crystal  case  theory  remark  result
thermal ALD of MoSi₂ on Si-terminated hexagonal MoSi₂(101̄1) from Mo(C₆H₆)₂, then Si₂Cl₆, then H₂  doses: 10 Pa for 2 s then 100 Pa for 10 s then 100 Pa for 10 s, with 5 s purges  a mean-field microkinetic model on RPBE//rev-vdW-DF2 (worse than guessing on published processes)  this model missed its lab check; the model has no sink for the precursor's carbon, so any that stays limits growth; some by-products' volatility is assumed; no growth of MoSi2; that may be false, as this functional puts deposition too far uphill  net areal density of Mo atoms added per cycle at 400 °C 0.00 atoms/nm²; net areal density of Si atoms added per cycle at 400 °C 0.00 atoms/nm²
thermal ALD of Mo5Si3 on Si-terminated Mo5Si3(110) from Mo((CH3)3CN)2(N(CH3)2)2, then SiCl4, then H2  doses: 10 Pa for 2 s then 100 Pa for 10 s then 100 Pa for 10 s, with 5 s purges  a mean-field microkinetic model on r2SCAN+rVV10//rev-vdW-DF2 (worse than guessing on published processes)  this model missed its lab check; growth from the precursor alone may be false; the model has no sink for the precursor's carbon, so any that stays limits growth; some by-products' volatility is assumed; saturation is unsure, as dense layers rebuild the surface; no growth of Mo5Si3, with solid Si3N4 favoured; that may be false, as this functional puts deposition too far uphill  net areal density of Mo atoms added per cycle at 100 °C 0.00 atoms/nm²; net areal density of Si atoms added per cycle at 100 °C 0.00 atoms/nm²; net areal density of Mo atoms added per cycle at 200 °C 0.00 atoms/nm²; net areal density of Si atoms added per cycle at 200 °C 0.00 atoms/nm²; net areal density of Mo atoms added per cycle at 300 °C 0.00 atoms/nm²; net areal density of Si atoms added per cycle at 300 °C 0.00 atoms/nm²
thermal ALD of molybdenum films on Mo(321) from Mo(CO)₆, with H₂ as the second reactant  doses: 10 Pa for 2 s then 100 Pa for 10 s, with 5 s purges  a mean-field microkinetic model on optB88-vdW//rev-vdW-DF2 (worse than guessing on published processes)  this model missed its lab check; every site acts as a step edge in the model; the model has no sink for the precursor's carbon, so any that stays limits growth; saturation is unsure, as dense layers rebuild the surface; unlimited, CVD-like growth from an endless supply of gas, with solid C favoured  net areal density of Mo atoms added per cycle at 300 °C 220 atoms/nm²